First-principles data

We ran r2SCAN+D3(BJ) on monoclinic NbS4Te4W3 (space group #6) and found that its d_min(Nb–first shell) is 2.411 Å and its longest Nb bond length in the first coordination shell is 2.411 Å.